r2SCAN+rVV10 gives a surface Mo atom (bonded to 10 Mo, and to 2 C of the adsorbate; 0.1 Å above the adsorbate-free surface's top heavy atom) beside reacted PhSH (split into C6H5S (on Mo) and H (on Mo)) on clean Mo(110) surface (surface concentration Γ = 0.89 nm⁻²) (remark: other products may be lower) a shortest Mo-Mo bond distance of 2.71 Å, a maximum Mo–Mo bond length of 3.17 Å, a shortest Mo(surface)–C(adsorbate) bond length of 2.23 Å and a longest Mo–C bond length to the adsorbate of 2.55 Å.